Formula	Symmetry	Functional	Remark	Result
Ta₂NiS₅	#63	r2SCAN with spin–orbit coupling	The undoped crystal's own electrons and holes change the coefficient by 10 μV/K or more up to 10²⁰ per cm³ at 300 K, up to 10²⁰ at 600 K and up to 10²¹ at 900 K, and the second set's often at heavier doping and lower temperature too. Those values, of which some even have their sign reversed, hang on the gap, and on giving electrons and holes the same relaxation time. r2SCAN usually makes a gap too narrow. HSE06 gives these bands a gap of 0.46 eV	S (undoped, 300 K) -5 μV/K; S (undoped, 600 K) -12 μV/K; S (undoped, 900 K) -31 μV/K
SrCaSn	Pnma	HSE06 with spin–orbit coupling	-	S (undoped, 300 K) -348 μV/K; S (undoped, 600 K) -245 μV/K; S (undoped, 900 K) -213 μV/K
trigonal BaSi₂	-	r2SCAN with spin–orbit coupling	The undoped crystal's own electrons and holes change the coefficient by 10 μV/K or more up to 10²¹ per cm³ at 300 K, up to 10²¹ at 600 K and up to 10²¹ at 900 K, and the second set's often at heavier doping and lower temperature too. Those values, of which some even have their sign reversed, hang on the overlap, and on giving electrons and holes the same relaxation time. r2SCAN can close a real gap. HSE06 gives these bands no gap	Seebeck coefficient along a at zero doping and T = 300 K -3 μV/K; Seebeck coefficient along a at zero doping and T = 600 K -7 μV/K; Seebeck coefficient along a at zero doping and T = 900 K -12 μV/K; undoped thermopower at 300 K with ∇T along c 5 μV/K; undoped thermopower at 600 K with ∇T along c 8 μV/K; undoped thermopower at 900 K with ∇T along c 9 μV/K
Bi₂Sn₅S₈	#164	r2SCAN with spin–orbit coupling	The undoped crystal's own electrons and holes change the coefficient by 10 μV/K or more up to 10²⁰ per cm³ at 300 K, up to 10²⁰ at 600 K and up to 10²⁰ at 900 K, and the second set's often at heavier doping and lower temperature too. Those values hang on the overlap, and on giving electrons and holes the same relaxation time. r2SCAN can close a real gap. HSE06 gives these bands no gap	S (undoped, 300 K) 12 μV/K; S (undoped, 600 K) 37 μV/K; S (undoped, 900 K) 46 μV/K